{"formula": "TiW", "sg": "P2₁/m, no. 11", "case": "+0.5% (001) biaxial strain", "xc": "PET-MAD-S 1.6 (machine-learned potential)", "lowest zone-center optical phonon frequency (negative if imaginary) [cm⁻¹]": 128.5}
{"formula": "ClINi", "case": "two-dimensional crystal", "xc": "WC", "net spin moment [μB/atom]": 0.66}
{"formula": "ZrGeO4", "sg": "I-4m2", "xc": "GGA-PBEsol", "formation energy per atom [eV/atom]": -2.53}
{"formula": "Cl₃Sc", "case": "two-dimensional crystal", "xc": "GGA-PBE", "E_vac − E_CBM [eV]": 4.28}
{"formula": "BaCoO₂", "sg": "P3₁21, no. 152", "xc": "vdW-DF2", "net spin moment [μB/atom]": 0.75}
{"formula": "AsGa₂In₂Sb₃", "sg": "Pm, no. 6", "case": "-3% (100) biaxial strain", "xc": "PET-OMat-S+D3(BJ) (machine-learned potential)", "energy relative to the unstrained structure [meV atom⁻¹]": 18.11, "average in-plane stress (tensile positive) [GPa]": -3.297}
{"formula": "211 MAX phase AlCNb₂", "xc": "GGA-PBEsol", "cell volume per atom [Å³ per atom]": 14.3}
{"formula": "FeLa₂LiO₆", "sg": "R3̄, no. 148", "case": "ε_biax = +2.4% in the (0001) plane, all other strains zero", "xc": "GGA-PBEsol", "net spin moment [μB/atom]": 0.30}